First-principles data

Task: estimate the r2SCAN+rVV10 with HSE06 band edges result for a Mg(0001) coating on Pb-terminated PbTiO<sub>3</sub>(100).
Answer: n-type barrier height 0.55 eV

Q: What does DFT-r2SCAN give for NbPt<sub>2</sub> in contact with AlGaAs<sub>2</sub>(001)?
A: The interfacial energy γ is 0.93 J/m2.

Task: estimate the DFT-r2SCAN result for WGe<sub>2</sub> in contact with AlGaN<sub>2</sub>(0001).
Answer: interfacial energy γ 1.86 J/m2

Task: estimate the r2SCAN with HSE06 band edges result for FeNi<sub>3</sub> in contact with 4H-SiC(000-1) (remark: this method failed its lab check).
Answer: n-type barrier height 1.13 eV and p-type barrier height 2.01 eV